Calculated properties

| formula | space group | system | functional | result |
|---|---|---|---|---|
| Rb2Hg3F9 | Cmmm | - | r2SCAN | shear modulus 18 GPa; E 49.3 GPa |
| orthorhombic ZnSiN2 | - | - | r2SCAN | shear modulus 127 GPa; E 318 GPa |
| AlLa3Cl3 | #221 | without spin polarization | r2SCAN | shear modulus 26.8 GPa; E 67.1 GPa |
| AlCuCrSi | #129 | - | r2SCAN | shear modulus 104 GPa; E 257 GPa |
| PtRhTa | #44 | - | r2SCAN | shear modulus 90.5 GPa; E 244 GPa |
| Pt4Rh2GeSi | #8 | without spin polarization | r2SCAN | shear modulus 62 GPa; E 170 GPa |
| NiSc2Si2 | #71 | - | r2SCAN | shear modulus 83 GPa; E 203 GPa |
| Rh5Ca2B4 | #69 | - | r2SCAN | shear modulus 89 GPa; E 227 GPa |
| AuNa2As | #63 | - | r2SCAN | shear modulus 18 GPa; E 45 GPa |
| Al4Mn3Sc2 | #139 | - | r2SCAN | shear modulus 50 GPa; E 126 GPa |
| VEuO4 | #88 | - | r2SCAN | shear modulus 59 GPa |
| HgCs2SiO4 | #5 | - | r2SCAN+rVV10 | shear modulus 17 GPa; E 47 GPa |
| AuLi2RbSi4 | #59 | - | r2SCAN+rVV10 | shear modulus 15 GPa; E 39 GPa |
| ScSmP2 | #166 | - | r2SCAN | shear modulus 62.3 GPa; E 153 GPa |
| Co3Ni11Na3O28 | #1 | - | r2SCAN+rVV10 | shear modulus 49 GPa; E 125 GPa |
| FeAcO3 | #221 | - | r2SCAN+U | shear modulus 103 GPa; E 261 GPa |
| Al3CuRh4 | #47 | - | r2SCAN | shear modulus 102 GPa; E 264 GPa |
| PtRu8W | #38 | - | r2SCAN | shear modulus 190 GPa; E 479 GPa |
| SnAs2 | P-3m1 | - | r2SCAN | shear modulus 28 GPa; E 74 GPa |
| PdNiBaP2 | #129 | - | r2SCAN | shear modulus 34 GPa; E 89 GPa |
| Al2Th | #227 | - | r2SCAN | shear modulus 56 GPa; E 139 GPa |
| VAlO4 | #2 | without spin polarization | r2SCAN | shear modulus 104 GPa; E 259 GPa |
| Gd2IrAu3Ga4 | P-4m2 | - | r2SCAN | shear modulus 35 GPa; E 97 GPa |
| Pt2IrV | #123 | - | r2SCAN | shear modulus 149.9 GPa; E 382 GPa |
| Sm4O4Se3 | Amm2 | - | PBE | shear modulus 33 GPa; E 88 GPa |
| Zn5Ni3La4 | #6 | - | PBE | shear modulus 16.2 GPa; E 45 GPa |
| BaSi2O2N2 | #36 | - | r2SCAN+rVV10 | shear modulus 50.2 GPa; E 131 GPa |
| Ni3W2Si | #194 | - | PBE | shear modulus 140.9 GPa; E 360 GPa |
| Ir4RhOs4 | #139 | - | PBE | shear modulus 231 GPa; E 569 GPa |
| Tl2GeTe3 | #14 | - | r2SCAN+rVV10 | shear modulus 10 GPa; E 25 GPa |
| AgCsCl2 | #205 | - | r2SCAN | shear modulus 2 GPa; E 5 GPa |
| LiMnP | P4/nmm | - | r2SCAN+rVV10 | shear modulus 43.1 GPa; E 103 GPa |